Calculated properties

compound; case; functional; remark; overall permeation barrier along the optimal minimum-energy path (MEP) through the glass, referenced to the isolated gas species [eV]; diffusion energy barrier ΔE_diff (top of the easiest pathway through the glass, with the lowest-energy site as zero) [eV]
glassy GeS2; one NH3 molecule, at one cell's bottleneck, in a ring of 11 Ge and 11 S atoms, centred 2.4 Å from the nearest atom of the undisturbed glass, closest contact H to S 2.24 Å; rev-vdW-DF2 on r²SCAN+rVV10 geometries; "not checked against measurements; a learned potential made the glass; the barrier is only a lower bound for its path; a lower path may be missing"; 0.40; 2.13